First-principles data

Calculations on a pair made of S substituting for O and Ti substituting for Hf in monoclinic HfO2 (P21/c) (charge +1, spin 1/2, on the O site with 3 Hf at a mean 2.08 Å, about C1 symmetry, nucleus: Ti with 6 O at 1.87 to 2.45 Å and 1 S at 2.32 Å, part of the defect, 2.32 Å from the atom with the most spin) with PBEsol on HSE06 geometries (remark: not checked against measurements; this charge is never the stable one) yield an e²qQ/h of ⁴⁷Ti of -36.2 MHz.
Calculations on Al on Ti's site next to F on O's site in rutile TiO2 (P42/mnm) (charge -1, spin 1/2, about C1 symmetry, nucleus: Ti with 6 O at 1.88 to 2.06 Å, 2.89 Å from the atom with the most spin) with r²SCAN on HSE06 geometries (remark: not checked against measurements) yield an e²qQ/h of ⁴⁷Ti of 17.3 MHz.
With HSE06, we obtain for a pair made of La substituting for Hf and Ti substituting for Hf in zircon-type HfSiO4 (charge +1, spin 1, about C1 symmetry, nucleus: Ti with 7 O at 1.91 to 2.10 Å, part of the defect, 3.03 Å from the atom with the most spin) (remark: not checked against measurements) an e²qQ/h of ⁴⁷Ti of -14.3 MHz and a η of 0.37.
Calculations on a pair made of Cl substituting for C and Ti substituting for Si in 4H-SiC (P63mc) (4H polytype, charge +2, spin 1/2, on the quasi-cubic site of C and the quasi-cubic site of Si, about Cs symmetry, nucleus: Ti with 4 C at 1.96 to 2.34 Å, 1 Cl at 2.42 Å and 1 Si at 2.62 Å, part of the defect and with the most spin) with r²SCAN on HSE06 geometries (remark: not checked against measurements) yield an e²qQ/h of ⁴⁷Ti of 52.7 MHz.
With r²SCAN on HSE06 geometries, we obtain for Co substituting for Ti in antiferrodistortive SrTiO3 (charge -1, spin 2, about C1 symmetry, nucleus: Ti with 6 O at 1.87 to 2.06 Å, 3.88 Å from the atom with the most spin) (remark: not checked against measurements; the ground state is unsure; some of the distortion may be the host's own; the sign means little, as η is near 1) an e²qQ/h of ⁴⁷Ti of -5.11 MHz.